Simulation summary

According to HSE06-D3(BJ)//r²SCAN+rVV10 with a ωB97M-V cluster correction, the reaction O-SiH2Me* + NH3 → O-SiHMe(NH2)* + H2 (co-reactant's ligand exchange; following O-H* + SiH3Me → O-SiH2Me* + H2; the grafted Si is bonded to one O of the surface) on α-cristobalite SiO2(101) slab with 4.9 single Si–OH groups per square nanometer of surface (calculated in a cell of 1.63 square nanometers) (remark: not checked against measurements) has an adsorption energy prior to reaction (negative values indicate binding) of -0.69 eV, a reaction energy from separated reactants to separated products of -0.86 eV, a ΔE (separated reactants → adsorbed products, before desorption) of -0.93 eV and a gaseous product desorption energy of 0.06 eV.